Calculated properties

| Formula | Symmetry | System | experimental value | Functional | Remark | Result |
|---|---|---|---|---|---|---|
| CoFeS4 | P21/c | - | - | r2SCAN | - | average volume per atom 13.6 Å³/atom |
| ordered Mg0.5Cd0.5Se0.5S0.5 | #33 | temperature: 300 | - | r2SCAN | - | κ_L along the highest-κ direction at 300 K (r2SCAN, BTE) 5.62 W/m-K; κ_L (avg., isotopically pure, 300 K, r2SCAN-BTE) 5.37 W/m-K; four-phonon contribution to the total scattering rate of heat-carrying phonons at 300 K (BTE, r2SCAN) 14.5 %; MFP below which phonons contribute 50% of κ_lat at 300 K (r²SCAN, BTE) 128.8 nm; BTE-calculated LTC along the a axis at 300 K using r2SCAN 5.07 W/m-K; lattice thermal conductivity along the b axis at 300 K (BTE, r2SCAN) 5.04 W/m-K |
| Na2 O7 Si2 Zn2 | #40 | - | - | HSE06 | - | E_f -2.31 eV per atom |
| LaY5Cu4 | P4/m | (310) surface | - | r2SCAN | - | workfunction 3.19 eV |
| Sr3Sn5O12 | Ia-3d | (100) surface | - | r2SCAN | - | specific surface energy 0.47 J/m^2 |
| rocksalt BaO | #225 | - | - | DD-RSH-CAM with spin-orbit coupling | - | computed E_g^dir − E_g (DD-RSH-CAM) 0.00 eV |
| chalcopyrite CuBS2 | - | - | - | Meep, on r2SCAN with the gap of HSE06 | - | polarization extinction ratio (PER) of the wire grid at 365 nm 1.2 dB; wire-grid transmittance T at λ = 365 nm 95 % |
| Ge3 Ru2 Tm3 | #63 | - | - | PBEsol | - | ρ 10.21 g cm⁻³; E_compound − E_competing phases -7 meV/atom; electronic DOS g(E_F) 0.39 per eV per atom |
| Mo4 O11 | #7 | - | - | r2SCAN+U | - | computed smallest direct gap 0.72 eV |
| Sb2 V1 Zr5 | #140 | - | - | r2SCAN | - | E_f -0.56 eV per atom |
| Co7 Pt3 | #12 | - | - | PBEsol | - | average phonon-limited current spin polarization 86 %; largest phonon-limited transport spin polarisation along any direction 89 %; magnitude of the mean phonon-limited current spin polarization 86 %; electrical resistivity due to phonon scattering at 300 K along the least resistive direction 4.78 micro-ohm cm |
| In2 S2 Te1 | #109 | - | - | DD-r2SCANH with spin-orbit coupling | - | smallest vertical gap relative to the band gap E_g, both from DD-r2SCANH 0.00 eV |
| Ca1 F6 Zn2 | #162 | - | - | HSE06 | - | computed VBM–CBM gap 7.25 eV |
| Bi3ScSe6 | P21/m | - | - | HSE06 | with a line 82% as strong at 73 cm⁻¹ | position of the strongest IR peak (HSE06) 118 cm-1 |
| Be1 N4 Si2 Zn1 | #7 | temperature: 300, grain: 50, mass of: Zn, mass: 28.0 | - | Boltzmann equation in r2SCAN, with Zn's mass set to 28 | - | relative coherence contribution to the lattice thermal conductivity at 300 K (BTE, r2SCAN, one element's mass changed) 0.37 %; 4-phonon to total scattering rate ratio τ_4ph⁻¹/τ_tot⁻¹ for heat-carrying modes with one element's mass rescaled (phonon BTE, r2SCAN, 300 K) 1.9 %; Λ_50 at 300 K (phonon BTE, r2SCAN, mass of one element changed) 189.5 nm; BTE-calculated LTC along the a axis at 300 K using r2SCAN with one element assigned a different mass 49.67 W/m-K; r2SCAN lattice thermal conductivity κ_lat in the b direction at 300 K from the Boltzmann transport equation with one element's mass altered 53.26 W/m-K; r²SCAN Boltzmann transport lattice thermal conductivity κ_lat along c at 300 K with an artificial mass for one element 63.32 W/m-K |
| La3BiSe6 | Cmc21 | - | - | r2SCAN | - | K_0 46 GPa |
| Cu1 Sb2 Sm1 | #129 | - | - | r2SCAN | - | ρ 8.06 g cm⁻³; E_compound − E_competing phases -8 meV/atom; electronic DOS g(E_F) 0.29 per eV per atom |
| ordered Mg0.5Cd0.25Zn0.25O | #31 | temperature: 300 | - | HSE06 | - | κ_L,c (300 K, BTE, HSE06) 16.91 W/m-K |
| C4 Ir1 Sc3 | #12 | (010)-oriented surface | - | r2SCAN | - | workfunction 1.99 eV |
| As2 Mn1 Sr2 | #72 | - | - | r2SCAN+rVV10, quasi-harmonic to first order | - | direction-averaged linear expansion coefficient α_L(300 K) computed with the r2SCAN functional 13.1 10⁻⁶/K; mean linear CTE (300–1000 K, r2SCAN) 13.4 10⁻⁶/K; r2SCAN Grüneisen parameter γ at 300 K 1.31; α_V B_T (300 K, r²SCAN) 1.93 MPa/K |
| ordered In0.5Ga0.5N | #122 | (001)-oriented surface | - | r2SCAN | may be polar | specific surface energy 2.28 J/m^2 |
| Cl4 Na2 Sr1 | #63 | - | - | r2SCAN | - | net magnetic moment μ 0.00 μB per atom |
| Heusler Ni2TaAl | - | - | - | r2SCAN | - | electrical resistivity of a square nanowire 8 nm wide at 300 K (r2SCAN) 72.6 micro-ohm cm |
| Ag1 Zn1 Zr1 | #107 | (107)-oriented surface | - | r2SCAN | - | specific surface energy 1.43 J/m^2 |
| ScNi2Al | Fm-3m | - | - | revTPSS | - | average volume per atom 13.4 Å³/atom |
| O2 Pb3 Se1 | #63 | - | - | r2SCAN+rVV10 | - | average volume per atom 23.6 Å³/atom |
| GaS | R-3m | - | GaS (P63/mmc): density = 3.86 g/cm³ (298 K) | optB88-vdW | - | ρ 3.79 g cm⁻³; E_compound − E_competing phases -93 meV/atom |
| N3 Sc1 Y2 | #164 | (10-12)-oriented surface | - | r2SCAN | - | ionization energy 3.36 eV |
| Sb3 Sc5 | #193 | - | - | r2SCAN, with independent particles | - | k_film(365 nm) 2.22; film refractive index at 365 nm 2.80 |
| As2 O9 W2 | #64 | - | - | r2SCANh | - | average volume per atom 13.4 Å³/atom |
| In3Se4 | R-3m | - | - | r2SCAN+rVV10 | - | average volume per atom 25.2 Å³/atom |
| Cd1 Pd3 Sr3 | #63 | - | - | r2SCAN | - | r2SCAN resistivity of a square wire of width 8 nm at 300 K, including any spin-orbit correction 37.0 micro-ohm cm; Drude relaxation time at 300 K 21.8 fs; ρ_ph(77 K) from Ziman's formula (r2SCAN, with any SOC correction) 4.75 micro-ohm cm; Drude plasma frequency calculated with r2SCAN 3.18 eV; (1/ρ)(dρ/dT) of the phonon-limited resistivity at 300 K in r2SCAN with any SOC correction 0.343 % per K; ρ_max/ρ_min over directions (r2SCAN, SOC-corrected where applicable) 1.54 |